First-principles data

mBEEF gives the (101) surface of Ta5RhPt4 (P4/mmm) (11.1 Å film) (remark: doubtful: it includes the strain energy of another functional's geometry) a surface energy of 2.9 J/m².
LDA gives the (100) facet of CrB-type vanadium monoboride (Cmcm, no. 63) (9.0 Å film) a surface energy of 5.0 J/m².
LDA predicts that the (010) facet of AlGa2BAs4 (Cm, no. 8) (5.7 Å film) (remark: doubtful: it includes the strain energy of another functional's geometry) has a surface energy of 0.9 J/m².
PET-OMat-S (machine-learned potential) predicts that the (110) facet of In3Se2S2 (C2/m, no. 12) (3.7 Å film) has a surface energy of 0.3 J/m².
SevenNet-0 (machine-learned potential) predicts that the (100) facet of NiCoLaAs2 (I-4m2, no. 119) (8.1 Å film) has a surface energy of 0.9 J/m².
optB86b-vdW gives the (010) facet of Co2YLa (Amm2, no. 38) (4.0 Å film) (remark: doubtful: it includes the strain energy of another functional's geometry) a surface energy of 1.3 J/m².
PET-OMat-S (machine-learned potential) predicts that the (001) surface of YCu4P2 (P42/mnm) (9.4 Å film) has a surface energy of 1.2 J/m².
SevenNet-l3i5 (machine-learned potential) gives the (101) surface of Hf2MnB2 (P4/mbm) (5.8 Å film) a surface energy of 2.9 J/m².
PBEsol gives the (001) facet of BaH4O2Br2 (C2/c, no. 15) (15.2 Å film) a surface energy of 0.2 J/m².
PET-MAD-S 1.6 (machine-learned potential) predicts that the (110) surface of TiSnS4 (Imma) (10.0 Å film) has a surface energy of 0.4 J/m².
r²SCAN+rVV10 gives the (10-10) surface of FrMnBr3 (P63/mmc) (19.8 Å film) (remark: not the ground state; doubtful: it includes the strain energy of another functional's geometry) a surface energy of 0.2 J/m².
PET-OMat-S (machine-learned potential) predicts that the (110) facet of Al3Rh2Mn (P4/mmm, no. 123) (8.3 Å film) has a surface energy of 1.7 J/m².
N12 gives the (101) facet of CuUSb2 (P4/nmm, no. 129) (11.7 Å film) (remark: doubtful: it includes the strain energy of another functional's geometry) a surface energy of 1.0 J/m².
r2SCAN predicts that the (100) facet of Ir5V (Cmmm, no. 65) (5.7 Å film) has a surface energy of 3.4 J/m².
PBEsol gives the (110) facet of TlLiSe2 (I-42d, no. 122) (8.4 Å film) a surface energy of 0.3 J/m².
BEEF-vdW predicts that the (101) facet of WTl2Br6 (I4/m, no. 87) (17.6 Å film) (remark: doubtful: it includes the strain energy of another functional's geometry) has a surface energy of 0.1 J/m².
r2SCAN predicts that the (010) facet of CuBSe2 (Pna21, no. 33) (11.0 Å film) has a surface energy of 0.2 J/m².
LDA gives the (100) facet of SnIrBaGe (P4/nmm, no. 129) (4.2 Å film) (remark: doubtful: it includes the strain energy of another functional's geometry) a surface energy of 1.0 J/m².
SevenNet-l3i5 (machine-learned potential) gives the (010) facet of CdLiCsO2 (P-1, no. 2) (22.5 Å film) a surface energy of 0.4 J/m².
r2SCAN predicts that the (11-20) facet of Zn2CuBa (R-3m, no. 166) (8.5 Å film) has a surface energy of 0.8 J/m².
PBEsol gives the (11-20) facet of PdSmP (P63/mmc, no. 194) (8.3 Å film) a surface energy of 1.4 J/m².
PBEsol gives the (001) facet of VTlK2Se4 (I-42m, no. 121) (19.1 Å film) a surface energy of 0.2 J/m².
r²SCAN+SOC gives the (100) facet of AlScGe (P4/nmm, no. 129) (7.7 Å film) a surface energy of 1.2 J/m².
PBEsol+D3(BJ) gives the (100) surface of K2NiF4-type Ca2SiO4 (I4/mmm) (8.9 Å film) (remark: doubtful: it includes the strain energy of another functional's geometry) a surface energy of 1.8 J/m².
vdW-DF2 gives the (11-20) facet of ordered Mg0.5Cd0.25Hg0.25Te (P3m1, no. 156) (6.9 Å film) (remark: doubtful: it includes the strain energy of another functional's geometry) a surface energy of 0.3 J/m².
r2SCAN gives the (001) facet of GaPdSc (Pnma, no. 62) (15.0 Å film) a surface energy of 1.9 J/m².
HSE06 predicts that the (10-11) facet of Sn2Cu2Mg2Sr (R-3m, no. 166) (11.5 Å film) (remark: doubtful: it includes the strain energy of another functional's geometry) has a surface energy of 1.2 J/m².
PET-OMAD-S+D3(BJ) (machine-learned potential) gives the (100) facet of TlCs2Sb (Imm2, no. 44) (9.2 Å film) a surface energy of 0.5 J/m².
r2SCAN gives the (010) facet of Ti3WO8 (Immm, no. 71) (9.8 Å film) a surface energy of 1.0 J/m².
PET-OMAD-S (machine-learned potential) predicts that the (110) facet of BiScSe (P4/nmm, no. 129) (8.1 Å film) has a surface energy of 0.5 J/m².
HSE12+SOC gives the (010) facet of NbLi2O3 (C2/m, no. 12) (8.8 Å film) (remark: doubtful: it includes the strain energy of another functional's geometry) a surface energy of 1.7 J/m².
LAK predicts that the (101) surface of OsAl2 (I4/mmm) (8.9 Å film) (remark: doubtful: it includes the strain energy of another functional's geometry) has a surface energy of 2.6 J/m².